MgCd₃Zn₂Te₅Se (space group Cm) was studied in DFT-HSE06, where its MgCd₃Zn₂Se₆–MgCd₃Zn₂Te₆ mixing energy (Cm endmembers as reference) equals 22.20 meV/atom.